TASK on r²SCAN geometries run on AlN:Te (P63mc, [Te] = 3.0×10²¹ cm⁻³, 6.25% of N sites), periodic dopants in charge state q = 0, undoped lattice parameters from r2SCAN, w/o SOC (remark: not checked against measurements; the structure may be peculiar to so small a cell) finished: calculated E − E_VBM of the second-lowest minority-spin impurity band in the gap, band average = 0.87 eV, calculated bottom of the second-lowest minority-spin impurity band in the gap above the valence band edge = 0.15 eV, calculated E_top − E_VBM of the second-lowest minority-spin impurity band in the gap = 1.43 eV, occupation of the second-lowest minority-spin in-gap impurity band = 100 %, Te share of the second-lowest minority-spin impurity band in the gap = 47 %, percentage of the second-lowest-energy minority-spin dopant-induced gap band residing on atoms next to tellurium = 11 %